Calculated properties

Cu solute at the Σ9(114)[1-10] STGB in bcc Mo, one solute per 0.84 nm² of boundary area by r²SCAN (remark: only its sign was checked against measurements) → change in ideal work of separation per segregant atom, Rice-Wang thermodynamic model, segregant remaining at its as-fractured site (negative if embrittling) -0.47 eV, ΔW_sep per unit area, no solute redistribution after cleavage -0.09 J/m2